Calculated properties

GGA-PBEsol gives Co2PtTe6 [P-31m] an average DOS within approximately ±0.2 eV of the Fermi level of 0.500 states/eV per atom.
mBEEF gives a (001) film of HfCrP (about 8 Å thick, with Zr for the outermost Hf) an average DOS within approximately ±0.2 eV of the Fermi level of 0.653 states/eV per atom.
optB88-vdW predicts that the (010) surface of scandium platinum aluminum germanide Sc<sub>2</sub>Pt<sub>4</sub>AlGe [Amm2, orthorhombic] (5.3 Å thin film) has an average DOS within approximately ±0.2 eV of the Fermi level of 0.573 states/eV per atom.
LDA predicts that the (110) surface of Co<sub>4</sub>AgAl<sub>5</sub> intermetallic [P4/mmm, tetragonal] (6.0 Å thin film) has an average DOS within approximately ±0.2 eV of the Fermi level of 0.812 states/eV per atom.
r²SCAN-L gives the hafnium palladium phosphide HfPd<sub>2</sub>P<sub>2</sub> [P-3m1, trigonal] an average DOS within approximately ±0.2 eV of the Fermi level of 0.636 states/eV per atom.
GGA-PBEsol predicts that the yttrium iron chromium silicide YFeCrSi<sub>2</sub> [I-4m2, tetragonal] has an average DOS within approximately ±0.2 eV of the Fermi level of 0.737 states/eV per atom, a spin polarization near E<sub>F</sub> of -6.97 %, a highest spin moment of any atom of 1.545 μB, a G<sub>Hill</sub> of 68.91 GPa, a Hill Young's modulus E<sub>H</sub> of 177.9 GPa and a C11 of 197.2 GPa.
r²SCAN gives the (010) surface of zirconium titanium molybdenum carbide ZrTiMo<sub>2</sub>C<sub>4</sub> [C2/m, monoclinic] (6.2 Å thin film) an average DOS within approximately ±0.2 eV of the Fermi level of 0.514 states/eV per atom.
r²SCAN+D4 predicts that the (100) surface of Au5Ag4 [I4/mmm] (4.3 Å film) (remark: doubtful) has an average DOS within approximately ±0.2 eV of the Fermi level of 0.218 states/eV per atom.